La₅Ag₂N₂ in Ima2, no. 46
functional: r2SCAN+rVV10
plasma frequency ωp: 1.80 eV
RMS Fermi velocity: 2.18 ×10⁵ m/s
ρ0 × λ: 36.1 ×10⁻¹⁶ Ω m²
smallest intraband plasma frequency: 1.40 eV
plasma frequency along the direction where it is highest: 2.15 eV
ρλ product along the best axis: 27.8 ×10⁻¹⁶ Ω m²

Na₂ZnU₂(C₂O₄)₆·4H₂O in P1̄, no. 2
functional: r2SCAN+U
Vzz at the Na nucleus: 1.08 ×10²¹ V/m²
asymmetry parameter of the electric field gradient at Na: 0.70
magnitude of e²qQ/h at the Na site: 2.71 MHz
maximum sodium nuclear quadrupole resonance (NQR) frequency: 1.46 MHz
Vzz at the Zn nucleus: 2.40 ×10²¹ V/m²
asymmetry parameter of the electric field gradient at Zn: 0.65

BaPd4As3 in P4/mmm
functional: DFT-r2SCAN
hyperbolic bandwidth: 0.00 eV
average interband contribution to Im(ε) in the 800–2500 nm range: 30

Mg₂NiWO₆ in P2₁/c, no. 14
functional: r2SCAN+U
ΔE to next VB (same spin): 0.00 eV

Ba₂PdSe in Cmcm, no. 63
functional: r2SCAN+rVV10
Vzz at the Se nucleus: -1.14 ×10²¹ V/m²
asymmetry parameter of the electric field gradient at Se: 0.49

AgNiF₃ in Pnma, no. 62
functional: r2SCAN+U
compression modulus: 103 GPa

Y2RuGe in P21/m
functional: DFT-r2SCAN
Y-4d N(EF) per eV per Y atom: 0.43
Ru-4d N(EF) per eV per Ru atom: 0.43
Ge-4s N(EF) per eV per Ge atom: 0.026
Ge-4p N(EF) per eV per Ge atom: 0.27

KGaCr₂O₈ in C2/m, no. 12
functional: DFT-r2SCAN
DOS effective mass md* of the conduction band: 6.2 m₀
effective density of states in the conduction band at 300 K: 3.8e+20 per cm³
energy distance from the lowest conduction band to the next: 0.25 eV
effective mass of holes: 3.1 m₀
effective hole mass for density of states calculations: 4.6 m₀
effective density of states for holes at T = 300 K: 2.5e+20 per cm³

BaCu₂Zn₃ in Cmcm, no. 63
functional: DFT-r2SCAN
Bader volume averaged over Ba sites: 26.5 Å^3
Bader volume averaged over Cu sites: 16.0 Å^3
Bader volume averaged over Zn sites: 17.5 Å^3

CsMgUF₆ in Imma, no. 74
functional: r2SCAN+U
net magnetic moment μ: 0.00 μB/atom

La(OH)Br₂ in P2₁/m, no. 11
functional: r2SCAN+rVV10 shifted to the HSE06 gap
absorption threshold for vertical transitions at α = 1 μm⁻¹: 5.38 eV
calculated absorption edge offset above Eg: 0.56 eV
absorption threshold for vertical transitions at α = 10 μm⁻¹: 5.71 eV
optical absorption coefficient for vertical transitions at a wavelength of 589 nm: 0.00 per μm
ideal solar cell efficiency for a 0.5 μm thick absorber with direct absorption only: 0.0 %

RbCuCrTe₂S in P2₁/m, no. 11
functional: r2SCAN+rVV10
number of electrons in occupied 4p states per Rb atom: 6.0
barycentre of the filled part of the Rb 4p band referenced to the Fermi energy: -11.45 eV
number of electrons in occupied 3d states per Cu atom: 9.8
barycentre of the filled part of the Cu 3d band referenced to the Fermi energy: -2.54 eV
number of electrons in occupied 3d states per Cr atom: 4.8
barycentre of the filled part of the Cr 3d band referenced to the Fermi energy: -2.11 eV

Hf2AuAl3 in Fmmm
functional: DFT-r2SCAN
ρ × λ (worst axis): 41.8 ×10⁻¹⁶ Ω m²

K₃Bi₃SnO₈ in R3̄m, no. 166
functional: DFT-r2SCAN
average volume per atom: 17.8 A^3/atom

Hf3Pt4Zn2 in C2/m
functional: DFT-r2SCAN
volume-normalized absorption cross section of a small nanosphere in water (400–700 nm): 17 μm²/μm³
volume-normalized absorption cross section of a small nanosphere in water (700–1350 nm): 5.2 μm²/μm³

TlZnInF₆ in Imma, no. 74
functional: DFT-r2SCAN
effective hole mass parallel to a: 0.91 m₀
hole effective mass along [001]: 2.8 m₀
hole mass along the b-axis: 4.9 m₀

Sr3FeO4F in I4/mcm
functional: r2SCAN+U
DOS effective mass md* of the conduction band: 14 m₀
effective density of states in the conduction band at 300 K: 1.3e+21 per cm³
energy distance to the next-lowest conduction band with the same spin orientation: 0.00 eV
effective mass of holes: 10 m₀
effective hole mass for density of states calculations: 17 m₀
effective density of states for holes at T = 300 K: 1.8e+21 per cm³

A-type samaria
functional: DFT-r2SCAN
mean atoms-in-molecules (AIM) charge on Sm: 2.14 e
mean atoms-in-molecules (AIM) charge on O: -1.43 e

Ca₂H₂Te in I4/mmm, no. 139
functional: DFT-r2SCAN
average volume per atom: 18.9 A^3/atom

Ca₃Al₂TiO₈ in P2₁, no. 4
functional: DFT-r2SCAN
44 component of the elastic stiffness tensor in Voigt notation: 95.6 GPa
55 component of the elastic stiffness tensor in Voigt notation: 104 GPa
66 component of the elastic stiffness tensor in Voigt notation: 71.7 GPa
15 component of the elastic stiffness tensor in Voigt notation: -1.5 GPa
25 component of the elastic stiffness tensor in Voigt notation: -0.2 GPa
35 component of the elastic stiffness tensor in Voigt notation: 1.3 GPa

Ho₄NiGa₁₂ in Im3̄m, no. 229
functional: DFT-r2SCAN
formation energy per atom: -0.60 eV per atom

Ba₄InP₄ in P4₂/nmc, no. 137
functional: r2SCAN+rVV10
remark: metallic, and in good metals electrons carry most of the heat
bulk-to-shear modulus ratio: 2.58
speed of longitudinal sound waves: 3.83 km/s
transverse elastic wave velocity vt: 1.94 km/s
vm: 2.17 km/s
Debye temperature: 202 K
minimum lattice thermal conductivity: 0.42 W/(m·K)

Hf₃TaNi₂ in Fmm2, no. 42
functional: DFT-r2SCAN
hyperbolic bandwidth: 0.00 eV
average interband contribution to Im(ε) in the 800–2500 nm range: 65

TaRuRhIn in F4̄3m, no. 216
functional: DFT-r2SCAN
Ta magnetic moment: 0.05 Bohr magnetons
Ru magnetic moment: 0.43 Bohr magnetons
Rh magnetic moment: 0.42 Bohr magnetons

KNa₂SbSe₄ in I4̄2m, no. 121
functional: r2SCAN+rVV10 shifted to the HSE06 gap
calculated absorption edge offset above Eg: 0.53 eV
absorption threshold for vertical transitions at α = 10 μm⁻¹: 3.18 eV
optical absorption coefficient for vertical transitions at a wavelength of 589 nm: 0.00 per μm
ideal solar cell efficiency for a 0.5 μm thick absorber with direct absorption only: 5.5 %

Li₂CaPbCl₆ in R3, no. 146
functional: DFT-r2SCAN
DOS effective mass md* of the conduction band: 1.2 m₀
effective density of states in the conduction band at 300 K: 3.3e+19 per cm³
energy distance from the lowest conduction band to the next: 0.81 eV
effective mass of holes: 4.6 m₀
effective hole mass for density of states calculations: 14 m₀
effective density of states for holes at T = 300 K: 1.3e+21 per cm³

yttrium oxycyanamide in P6₃/mmc, no. 194
functional: DFT-r2SCAN
Bader volume averaged over Y sites: 12.8 Å^3
Bader volume averaged over C sites: 7.5 Å^3
Bader volume averaged over O sites: 14.0 Å^3
Bader volume averaged over N sites: 18.2 Å^3

Ra2Cu2NpS5 in C2/m
functional: DFT-r2SCAN
dNN(Cu–S): 2.31 Å
dNN(Np–S): 2.67 Å
dNN(Ra–S): 3.15 Å

nickel aluminate in Imma, no. 74
functional: r2SCAN+U
ΔE to next VB (same spin): 0.07 eV

La3Ni2PdSn3 in P-62m
functional: DFT-r2SCAN
density of states at the Fermi energy including spin-orbit interaction: 0.30 per eV per atom

Ca₂LaInTe₄ in P2/m, no. 10
functional: r2SCAN+rVV10
Te-5p N(EF) per eV per Te atom: 0.019

FeNi₄Pt in C2/m, no. 12
functional: DFT-r2SCAN
Bader volume averaged over Fe sites: 10.0 Å^3
Bader volume averaged over Ni sites: 10.7 Å^3
Bader volume averaged over Pt sites: 16.9 Å^3